DFT-r2SCAN run on Rh2IrSe6 (C2/m) finished: mean imaginary part of the interband dielectric function from 800 to 2500 nm = 17